According to HSE06 (as a correction to r²SCAN forces), zincite (zinc oxide) has a cell parameter a of 3.255 Å and a c lattice constant of 5.244 Å. In the lab, it shows a = 3.249, c = 5.207 Å (wurtzite, 298 K, natural zincite).
According to r²SCAN+rVV10, AlN, layered hexagonal, buckling suppressed by constraint, cation-site dopants Li (4.17%) and V (4.17%) (unstressed, disorder represented by a single Al44Li2V2N48 quasirandom cell) (remark: not checked against measurements) has an a-axis lattice constant of 3.292 Å and a c-axis lattice constant of 4.148 Å.
At the LDA level, polar orthorhombic (Pca21) HfO2 with Cd on 6.25% of the cation sites and compensating vacancies on 3.12% of the O sites (unstressed, disorder represented by a single Hf30Cd2O62 quasirandom cell) (remark: not checked against measurements) shows an a-axis lattice constant of 5.184 Å, a lattice constant b of 4.974 Å and a c-axis lattice constant of 5.037 Å.
According to PBEsol, (Bi, F) co-doped anatase TiO2 (1 Bi_Ti + 1 F_O in 8 f.u.) (minimum-energy configuration among those examined, symmetry P1, at zero applied stress, ideal anatase axes ordered a ≤ b) (remark: not checked against measurements; functionals give different space groups) has an a-axis lattice constant of 3.779 Å, a lattice parameter b of 3.811 Å, a c lattice parameter of 10.206 Å, a cell volume per formula unit of 36.74 Å³ and a greatest deviation of any interaxial angle from 90° of 0.3 °.
According to LDA, polar orthorhombic (Pca21) Hf0.5Zr0.5O2 with Sr on 3.12% of the cation sites and compensating vacancies on 1.56% of the O sites (stress-free, one quasi-random Zr16Hf15SrO63 cell) (remark: not checked against measurements) has an a-axis lattice constant of 5.207 Å, a lattice constant b of 5.003 Å and a c-axis lattice constant of 5.038 Å.
According to PBEsol, Zn-doped rocksalt Al0.75Sc0.25N with 12.5% cation substitution and charge-compensating vacancies on 4.17% of the nitrogen sites (unstressed, disorder represented by a single Al30Sc12Zn6N46 quasirandom cell) (remark: not checked against measurements) has an a-axis lattice constant of 4.206 Å.
According to PBEsol, polar orthorhombic (Pca21) ZrO2 ((101)-oriented film, +2% biaxial strain) (remark: not checked against measurements) has an a-axis lattice constant of 5.265 Å, a lattice constant b of 5.152 Å and a c-axis lattice constant of 5.078 Å.
At the r²SCAN+rVV10 level, polar orthorhombic (Pca21) HfO2 with Ce on 6.25% of the cation sites ((111) film at -3% biaxial strain, one quasi-random Hf30Ce2O64 cell) (remark: not checked against measurements) shows an a-axis lattice constant of 5.177 Å, a lattice constant b of 4.999 Å and a c-axis lattice constant of 5.034 Å.
According to PBEsol, Zr-doped zinc-blende GaN (18.8% of cation sites) with 6.25% compensating cation vacancies (unstressed, disorder represented by a single Ga36Zr9N48 quasirandom cell) (remark: not checked against measurements) has an a-axis lattice constant of 4.563 Å.
According to PBEsol, layered hexagonal AlN alloyed with La (16.7% of the cation sublattice), flat layers imposed (epitaxial constraint: wurtzite-phase (0001), biaxial strain -1%, single quasirandom configuration, Al40La8N48) (remark: not checked against measurements) has an a-axis lattice constant of 3.218 Å and a c-axis lattice constant of 5.279 Å.
According to PBEsol, rs-AlN with 12.5 cation% Sc (unstressed, disorder represented by a single Al42Sc6N48 quasirandom cell) has an a-axis lattice constant of 4.110 Å.
According to LDA, polar orthorhombic (Pca21) Hf0.5Zr0.5O2 with Ti on 6.25% of the cation sites ((111) film at +1% biaxial strain, one quasi-random Hf15Zr15Ti2O64 cell) (remark: not checked against measurements) has an a-axis lattice constant of 5.212 Å, a lattice constant b of 4.994 Å and a c-axis lattice constant of 5.012 Å.
According to r2SCAN, lanthanum-doped wurtzite AlN (8.33% of cation sites) with dopants only in alternate basal planes (variable-cell relaxation to zero stress, Al44La4N48 supercell) (remark: not checked against measurements) has an a-axis lattice constant of 3.179 Å and a c-axis lattice constant of 5.100 Å.
At the r2SCAN level, Ru (space group P63/mmc) (under a constant hydrostatic tension of 2 GPa) shows a cell parameter a of 2.710 Å and a c lattice constant of 4.268 Å.
According to PBEsol, layered hexagonal AlN alloyed with Sc (33.3% of the cation sublattice), flat layers imposed (epitaxial constraint: wurtzite-phase (0001), biaxial strain +1%, single quasirandom configuration, Al32Sc16N48) (remark: not checked against measurements) has an a-axis lattice constant of 3.301 Å and a c-axis lattice constant of 4.416 Å.
At the r²SCAN+rVV10 level, a rock-salt MgO supercell with 2 of its 16 Mg atoms replaced by Be (one quasi-random cell, (001) film clamped to the lattice of TiN, space group P1, pseudocubic axes a ≤ b) (remark: not checked against measurements) shows an a-axis lattice constant of 4.219 Å, a lattice parameter b of 4.235 Å, a c lattice parameter of 4.129 Å, a cell volume per formula unit of 18.44 Å³ and a greatest deviation of any interaxial angle from 90° of 0.6 °.